Simulation summary

[r²SCAN ΔSCF on r²SCAN+rVV10 geometries] hydroxyl-terminated monoclinic HfO2 (-111) (terminal OH: 2.3 nm⁻², bridging OH: 2.3 nm⁻², H2O: 2.3 nm⁻²), C atom (in C8H25N4Sn; bonded to 3 H and N; C-N 1.45 Å; one of 6 alike) of reacted Sn(NMe2)4 (turned into C8H25N4Sn (with H from the slab, on Hf and O)), coverage 0.76 per nm² (remark: not checked against measurements; other products may be lower): shift in C 1s binding energy from that of C bonded to 3 H and N in tetrakis(dimethylamido)tin(IV) vapour = -0.76 eV, initial-state C 1s binding-energy shift vs. C bound to 3 H and N in gas-phase TDMASn = 0.16 eV, relaxation contribution to the C 1s BE shift relative to C bonded to 3 H and N in the free Sn(NMe2)4 molecule = -0.92 eV
[r²SCAN] Mn-for-Mo substitution at the coincidence interface of O-terminated α-quartz SiO2(0001) on tetragonal MoSi2(110), one solute atom per 1.59 nm², matched at 9:7 surface cells, rotated by 19°, SiO2 strained by 4.4% and 4% (remark: not checked against measurements; an idealized interface, with no sites tried inside the SiO2; the partner has distorted; the conductor would break within itself first; the fracture surfaces are metastable; the bare oxygen-rich face may have a lower form): fracture-surface segregation energy of a substitutional solute relative to bulk MoSi2, solute on the MoSi2 side (negative if bound) = -2.34 eV
[r²SCAN+rVV10 on r²SCAN geometries] an extra Mo atom in amorphous La2Si2O7, Fermi level at mid-gap (remark: not checked against measurements; a learned potential made the glass; a higher charge may be more stable): stable charge state q = 4 e
[r²SCAN on r²SCAN+rVV10 geometries] α-Al2O3 (0001) (hydroxylated, bridging OH: 15.3 nm⁻²), surface O atom (bonded to 2 Al, and to Ga of the adsorbate; level with the adsorbate-free surface's top heavy atom; one of 2 alike) beside the adsorbed product of the step O-H* + O-GaEt2* → (O)2GaEt* + C2H6 (earlier: GaEt3 binds at O-H and loses Et as C2H6), coverage 0.73 per nm² (remark: the product may have lower forms): ground-state Bader charge of O = -1.50 e, O Bader charge (core-hole state, incl. hole charge) = -0.86 e, peak-to-peak variation of the initial-state oxygen 1s shift among like atoms = 0.21 eV
[LAK ΔSCF on r²SCAN geometries] amorphous In-Ga-Zn-O (In:Ga:Zn = 1:3:6), Zn atom (neighbours O at 1.90, 1.91, 1.92 and 2.33 Å; nearest metal Zn at 2.76 Å; 2.14 Å from the defect) at an O vacancy (charge +2; the missing O was bonded to 1 Ga and 3 Zn; nearest metals Zn at 2.0 Å, Zn at 2.1 Å, Zn at 2.1 Å, Ga at 2.5 Å and Zn at 3.2 Å) (remark: not checked against measurements; a learned potential made the glass; without the cell's charged background, about 0.2 eV higher per unit of positive charge): core-electron binding energy shift ΔCEBE of Zn 2p from the Zn mean in the defect-free film = 0.08 eV
[RPBE//rev-vdW-DF2] reaction Ru(Me-amd)2(CO)2* → Ru(Me-amd)2(CO)* + CO* on Ru(10-15) precovered with 5.9 Si per nm², 1.69 nm² cell, Me-amd: N,N'-dimethylacetamidinate (remark: no saddle, as the path falls straight to the products; the top lies below the separated reactants or products): E_a,app along the proposed path (gas-phase reactant as reference) = -0.02 eV
[HSE06 on r²SCAN geometries] amorphous In-Zn-O with In:Zn = 2:1, O atom (bonded to 4 In at 2.10 to 2.28 Å), defect-free, quenched sample 6 (remark: such values missed their lab check; a learned potential made the glass): ¹⁷O QCC (C_Q) = -1.18 MHz
[HSE06-D3(BJ)//r²SCAN+rVV10] Si(111) with one F bonded to every outermost Si atom, etch step ClF(g) → Cl (on the site's own Si) + F (on the site's own Si), with the surface's Si-Si (the named bond) and Si-F parted, and Si-F formed (the first reaction of ClF near the Si-Si back bond of (*Si)3SiF), 1.15 nm² cell (remark: not checked against measurements): pre-reaction adsorption energy, negative for a bound state = -0.09 eV, ΔE from the separated reactants to the product = -3.70 eV
[r²SCAN] 4H-SiC (P63mc) doped with sulfur to 1.3×10²¹ cm⁻³ (2.78% of the carbon sites), periodic array of neutral dopants, site beside 4 Si (hexagonal), at the undoped r2SCAN lattice, lowest competing form, site symmetry 3m (remark: not checked against measurements): energy relative to the preferred form with site symmetry m = 0.21 eV, ⟨d_NN⟩ around S = 2.191 Å, smallest interatomic separation between S and its nearest neighbors (NN) = 2.186 Å, largest distance from S to a nearest neighbor = 2.193 Å, S offset from the regular lattice position = 0.02 Å
[harmonic transition-state theory on rev-vdW-DF2] the reaction Ir(EtCp)(cod)* + O* → Ir(cod)* + cyclo[C(CH2CH3)(O)CHCHCHCH]* on Ir(211), cod: 1,5-cyclooctadiene (remark: this method missed its lab check on barriers; an adsorbate's ring lies on the surface, and has nearly left its metal; the saddle is only one stage's, and another may be higher; the barrier may be far too high, as the path may not begin at the reactant's lowest pose; DFT didn't follow the whole path): log10 of the forward rate constant in site⁻¹ s⁻¹ at 200 °C and unit coverages = -8.0, log10 of the forward rate constant in site⁻¹ s⁻¹ at 300 °C and unit coverages = -4.4, log10 of the forward rate constant in site⁻¹ s⁻¹ at 400 °C and unit coverages = -1.8
[GGA-PBEsol] monoclinic ZrO2 [P2_1/c], antimony interstitial migration, path: the lowest for long-range travel within one plane, charge -1 (remark: a rival form or path lies close; not checked against measurements): activation volume for migration (positive when the barrier increases with pressure) = 0.3 Å³, ∂E_m/∂ε_biax in the (001) plane, tensile strain positive = -169 meV/%, slope of the hopping barrier versus tensile strain for uniaxial loading along [100] = 52 meV/%
[HSE06-D3(BJ)//r²SCAN+rVV10] hydroxylated anatase TiO2(001) with 4.7 terminal OH/nm², reaction O-Ti(NMe2)3* → O-Ti(NMe2)(NMeCH2)* + HNMe2 (hydrogen transfer between ligands; following O-H* + Ti(NMe2)4 → O-Ti(NMe2)3* + HNMe2; the grafted Ti is bonded to one O of the surface), 1.28 nm² cell (remark: not checked against measurements; the starting surface has a lower form): energy of reaction to the separated products = 2.34 eV, energy of reaction to the adsorbed products (desorption not included) = 0.92 eV, E_des (product) = 1.43 eV